{"compound": "scandium orthotantalate (ScTaO4)", "space_group": "P21/c, no. 14", "method": "r²SCAN", "mean atomic volume [Å^3/atom]": 11.9}
{"compound": "PbBi4Te7", "space_group": "P-3m1, no. 164", "system": "at a temperature of 300 K", "method": "r2SCAN+rVV10", "median vg (heat carriers, highest-κ direction) [km/s]": 0.84, "median lifetime of phonons carrying heat along the best-conducting direction [ps]": 16}